compound & space group & case & functional & result \\
\hline
As$_2$Se$_3$ & C2/m & Be substitutional on As (Be$_{As}$), on the 4i site with 6 Se neighbours at a mean 2.68 Å & HSE06 & nearest-neighbor Be-Se distance (charge state +1) 2.18 Å; displacement of Be from the lattice site in charge state +1 0.68 Å; nearest-neighbor Be-Se distance (charge state -1) 2.23 Å; displacement of Be from the lattice site in charge state -1 0.65 Å \\
cristobalite-like GeSe$_2$ & I$\bar{4}$2d & Be substitutional on Ge (Be$_{Ge}$) & DD-RSH-CAM & nearest-neighbor Be-Se distance (charge state 0) 2.11 Å; displacement of Be from the lattice site in charge state 0 0.67 Å; nearest-neighbor Be-Se distance (charge state -2) 2.21 Å; displacement of Be from the lattice site in charge state -2 0.00 Å \\